DFT results

## WGe2 (I4/mmm), Sb substituting for W, 1 in 9
DFT-r2SCAN results
density of states within about 0.4 eV of the Fermi energy: 0.281 states/eV per atom

## B4 Mo3 Nb4 W1 (Cm)
TM results
density of states within about 0.4 eV of the Fermi energy: 0.356 states/eV per atom

## Al1 Pu3 (P4mm), Al-site Ge (GeAl), 1 in 8
DFT (LDA) results
density of states within about 0.4 eV of the Fermi energy: 2.571 states/eV per atom
spin polarization ratio near the Fermi energy: 0.31 %
total magnetic moment per cell: 0.208 Bohr magnetons
highest spin magnetic moment among all atomic sites: 3.517 Bohr magnetons

## Sc3RuGa2Al3 (P31m)
DFT-r2SCAN results
density of states within about 0.4 eV of the Fermi energy: 0.507 states/eV per atom

## Al1 Pd1 Pt1 (Pnma), Al-site Si (SiAl), 1 in 8
SG4 results
density of states within about 0.4 eV of the Fermi energy: 0.337 states/eV per atom

## Nb1 S1 (P3m1), Nb-site Ag (AgNb), 1 in 18
DFT-HSE06 results
density of states within about 0.4 eV of the Fermi energy: 0.455 states/eV per atom

## Co4 Fe1 Pd2 Pt3 (Pmm2)
DFT-PBEsol results
density of states within about 0.4 eV of the Fermi energy: 1.121 states/eV per atom
spin polarization ratio near the Fermi energy: -59.08 %
highest spin magnetic moment among all atomic sites: 2.909 Bohr magnetons
ΔE_mix vs. Pmmm FeCo4Pt5 and Pmmm FeCo4Pd5: -4.161 meV atom⁻¹

## Hf1 Sc1 Zr6 (Amm2), neutral Zr antisite on the Sc site (ZrSc), 32-atom cell
DFT-PBEsol results
density of states within about 0.4 eV of the Fermi energy: 1.016 states/eV per atom